Compound, Symmetry, Method, Result
chromium germanide (CrGe3), Pmma, r2SCAN meta-GGA, density 5.60 g/cm³; cohesive energy 3.68 eV/atom; states at Fermi level 0.186 per eV per atom
RaSnWO6, Pnma, r2SCAN meta-GGA, density 6.77 g/cm³; energy above competing phases 85 meV/atom; cohesive energy 5.73 eV/atom
Ca-Mg-Zn-Bi compound CaMg3Zn2Bi4, C2/m, r2SCAN+rVV10, density 6.54 g/cm³; cohesive energy 2.44 eV/atom; states at Fermi level 0.091 per eV per atom
CuFe2GeC2O4F12, C2/m, r2SCAN+rVV10, density 3.32 g/cm³; energy above competing phases 42 meV/atom; cohesive energy 4.68 eV/atom